Simulation summary

AlB2-type HfB2 (P6/mmm), Br substituting for B, 1 in 16 by HSE06 → energy of substitution 10.34 eV
Hf3SnSe6Te2 (Cm, monoclinic) by rev-vdW-DF2 → average DOS within approximately ±0.4 eV of the Fermi level 0.209 states/eV per atom
BeCuGaSe3 (Cm) by PBEsol (remark: doubtful) → hole effective mass m_h* harmonically averaged over directions 0.282 m_e
CdHg2S2Se (Cmc2_1, orthorhombic), substitutional As on the Se site (As_{Se}), 1 out of 6 by PET-OMat-S (machine-learned potential) → energy of substitution 1.36 eV
CsNiC3N3S3 (P2_1/c, monoclinic), neutral vacant C site (Va_{C}) (site 3 of 3), simulation box of 44 atoms by HSE06 → calculated widest gap in the density of states around E_F 2.052 eV, calculated energy gap between occupied and unoccupied states 2.052 eV, total magnetic moment per cell 8 Bohr magnetons, largest atomic spin magnetic moment 1.701 Bohr magnetons
BaSrCoWO6 (F-43m), neutral Sr-on-Ba antisite, 40-atom cell, from the pure elements by LDA (remark: not the ground state; doubtful: it includes the strain energy of another functional's geometry) → energy of formation 0.17 eV
BaAl (R-3m, rhombohedral), substitutional Tl on the Al site (Tl_{Al}), 1 out of 14 by vdW-DF3-opt1 (remark: doubtful: it includes the strain energy of another functional's geometry) → energy of substitution 0.02 eV
(110) Cs2TlMnCl6 surface (Fm-3m, cubic), film thickness 7.5 Å by HSE12s → largest atomic spin magnetic moment 3.955 Bohr magnetons
AuCu5 (Cmmm, orthorhombic) by PBEsol → average DOS within approximately ±0.2 eV of the Fermi level 0.296 states/eV per atom
InGa3Te3Se (Cm) by rev-vdW-DF2 → lattice parameter a 7.079 Å, lattice parameter b 4.097 Å, lattice parameter c 16.90 Å, theoretical density 5.323 g/cm³, average nearest-neighbor distance 2.615 Å, mean interatomic distance between indium and its 4 nearest neighbouring atoms 2.670 Å
dihafnium silicide (Hf2Si) (I4/mcm, tetragonal), (100) surface plane, film thickness 6.5 Å by r²SCAN → average nearest-neighbor distance 2.680 Å, film thickness measured between the outermost atomic centers 5.019 Å, closest atom–atom distance 2.584 Å
orthorhombic calcium titanium oxide, substitutional Ta on the Ti site (Ta_{Ti}), 1 out of 8 by RS-DDH (remark: doubtful: the run may have ended in a false, metastable or unconverged electronic or spin state) → calculated energy gap between occupied and unoccupied states 0.000 eV